DFT results

Formula & Space group & Case & Theory & Remark & E$_{vac}$ − E$_{CBM}$ [eV] \\
\hline
Mg$_2$NiBr$_6$ & #12 & isolated sheet, 1 layer thick & HSE06+D3 & - & 4.14 \\
WMo4S5Se5 & Cm & sheet, 2 layers & HSE06+D3(BJ) & doubtful & 4.17 \\
AgInS$_2$ (AIS) & #31 & (1 0 0) surface plane, t$_{film}$ = 8.2 Å & PBEsol+D3(BJ) & - & 4.63 \\
Ag2AuGaF6 & C2/m & (010) surface, 8.5 Å film & DFT (r2SCAN) & - & 4.86 \\
CsRbTe$_3$ & #36 & (1 1 0) surface plane, t$_{film}$ = 20.5 Å & DFT (r2SCAN) & - & 3.08 \\
ordered CdS$_{0.8}$Te$_{0.2}$ & #119 & (1 0 0) surface plane, t$_{film}$ = 6.3 Å & HSE12 & - & 3.61 \\
MgZn2Te3 & C2221 & (110) surface, 17.7 Å film & HLE16 & - & 4.63 \\
K$_2$NaTiOF$_5$ & #107 & (1 0 0) surface plane, t$_{film}$ = 5.9 Å & DFT (PBEsol) & - & 2.22 \\
LaCN$_2$F & #63 & (1 0 0) surface plane, t$_{film}$ = 3.8 Å & optPBE-vdW & - & 3.08 \\
Sn2Ge3C & P3m1 & (11-20) surface, 7.9 Å film & hybrid DFT (HSE06) & doubtful: this k-mesh is coarse for a metal & 4.17 \\
In$_3$Al$_2$N$_3$P$_2$ & #8 & (0 1 0) surface plane, t$_{film}$ = 5.4 Å & HSEsol & - & 4.17 \\
SrMgZn$_2$F$_8$ & #65 & (1 0 0) surface plane, t$_{film}$ = 10.1 Å & hybrid DFT (HSE06) & - & 3.86 \\
Zn6S5Se & C2 & (100) surface, 17.2 Å film & DFT (PBEsol) & - & 3.82 \\
Cd$_2$Hg$_3$S$_2$Te$_3$ & #160 & (11$\bar{2}$0) surface plane, t$_{film}$ = 4.4 Å & DFT (r2SCAN) & - & 3.68 \\
monoclinic lanthanum cobalt manganite & - & (0 1 0) surface plane, t$_{film}$ = 8.1 Å & DFT (r2SCAN) & - & 4.45 \\
CaS2O6 & - & sheet & DFT (PBEsol) & - & 2.30 \\